Calculated properties

Calculations on Na5AgF6 in P2/m with LDA (remark: doubtful) yield a hole mass (harmonic mean over directions) of 8.676 m_e.
Calculations on a two-dimensional crystal of HfZrSe4 (+1.2% uniaxial strain in its plane, at right angles to a shortest lattice vector) with GLLB-SC yield a hole mass (harmonic mean over directions) of 0.210 m_e.
Calculations on GaAlP2 in Pmc21 with LDA yield a hole mass (harmonic mean over directions) of 0.325 m_e.
With PBE, we obtain for SrHfO2 in R3m (remark: doubtful) a hole mass (harmonic mean over directions) of 1.590 m_e.
Calculations on WMo3S6Se2 in Cm (at 2 GPa) with PBE yield a hole mass (harmonic mean over directions) of 0.713 m_e.
With PBEsol, we obtain for SrAgSeBr in P4/nmm a hole mass (harmonic mean over directions) of 0.496 m_e.
With PBEsol, we obtain for Ge3SnO8 in Immm a hole mass (harmonic mean over directions) of 1.311 m_e.
With vdW-DF2, we obtain for anatase-type ZrO2 in I41/amd a hole mass (harmonic mean over directions) of 1.978 m_e.
With PBE, we obtain for MgZnO2 in R-3m (-1% biaxial strain in the (0001) plane) a hole mass (harmonic mean over directions) of 1.160 m_e, an energy relative to the unstrained cell of 2.275 meV/atom and a mean in-plane stress, positive in tension of -3.477 GPa.
With PBEsol, we obtain for K2WO4 in C2/m (at 9 GPa) (remark: doubtful) a hole mass (harmonic mean over directions) of 5.704 m_e.
With LDA, we obtain for Zn4S3Te in Cm (remark: doubtful) a hole mass (harmonic mean over directions) of 0.325 m_e.
With TPSS, we obtain for MoSSe in P63mc a hole mass (harmonic mean over directions) of 0.770 m_e.
With RPBE, we obtain for CaPbTi2O6 in P4/mmm (remark: doubtful) a hole mass (harmonic mean over directions) of 1.488 m_e.
With r2SCAN, we obtain for RbO3Br in R3m a hole mass (harmonic mean over directions) of 2.267 m_e.
With PBEsol, we obtain for Mg2Zn3O5 in Imm2 (-2% uniaxial strain along [100]) a hole mass (harmonic mean over directions) of 1.134 m_e, an energy relative to the unstrained cell of 1.882 meV/atom and a uniaxial stress, positive in tension of -2.458 GPa.
Calculations on Zn6Te5Se in P31m with PBEsol yield a hole mass (harmonic mean over directions) of 0.223 m_e.
With r2SCAN, we obtain for Lu2ScAlO6 in I4/m (at 4 GPa) (remark: doubtful) a hole mass (harmonic mean over directions) of 1.355 m_e.
With PBE, we obtain for CdZnSSe in P3m1 a hole mass (harmonic mean over directions) of 0.295 m_e.
Calculations on LiAlO2 in P41212 with r2SCAN yield a hole mass (harmonic mean over directions) of 2.566 m_e.
Calculations on ZrF4 in Ccce (at 6 GPa) with GLLB-SC (remark: doubtful) yield a hole mass (harmonic mean over directions) of 4.513 m_e.
Calculations on CsLiH4SO5 in Cm with PBE (remark: doubtful) yield a hole mass (harmonic mean over directions) of 3.288 m_e.
Calculations on Al2AsSb in R3m with PBEsol yield a hole mass (harmonic mean over directions) of 0.194 m_e, a shear modulus (Hill average) of 33.12 GPa, a Young's modulus (Hill average) of 84.16 GPa, an elastic constant C11 of 110.3 GPa and an elastic constant C12 of 38.22 GPa.
Calculations on InAlO3 in Imma with WC yield a hole mass (harmonic mean over directions) of 1.672 m_e.
With WC, we obtain for LuYAl2O6 in P4/mmm (at 16 GPa) a hole mass (harmonic mean over directions) of 0.716 m_e.
Calculations on Sc2Se3 in Pnma (+2% biaxial strain in the (100) plane) with revTPSS yield a hole mass (harmonic mean over directions) of 0.479 m_e.
Calculations on Pb3ZrSn2O9 in P4mm (on the lattice of Pb3ZrTi2O9) with PBEsol yield a hole mass (harmonic mean over directions) of 0.683 m_e.
Calculations on HfO2 in Pca21 (+0.8% biaxial strain in the (010) plane) with PBEsol yield a hole mass (harmonic mean over directions) of 2.018 m_e, an energy relative to the unstrained cell of 1.646 meV/atom and a mean in-plane stress, positive in tension of 3.292 GPa.
With PBE+D3(BJ), we obtain for KSr2AsCl2 in P-6m2 a hole mass (harmonic mean over directions) of 0.943 m_e, a shear modulus (Hill average) of 14.15 GPa, a Young's modulus (Hill average) of 36.48 GPa, an elastic constant C11 of 50.96 GPa and an elastic constant C12 of 25.15 GPa.
Calculations on GaBPSb in R3m with PBE yield a hole mass (harmonic mean over directions) of 0.190 m_e, a shear modulus (Hill average) of 61.73 GPa, a Young's modulus (Hill average) of 148.2 GPa, an elastic constant C11 of 175.9 GPa and an elastic constant C12 of 39.72 GPa.
Calculations on InGa2AlAs4 in Cm with PBE yield a hole mass (harmonic mean over directions) of 0.105 m_e.
With PBE, we obtain for Lu3GaO6 in R3 (on the lattice of In3GaO6) (remark: doubtful) a hole mass (harmonic mean over directions) of 2.422 m_e.
With PW91, we obtain for Ti2Pt2GeSi in R3m (+1.6% biaxial strain in the (0001) plane) a hole mass (harmonic mean over directions) of 0.678 m_e.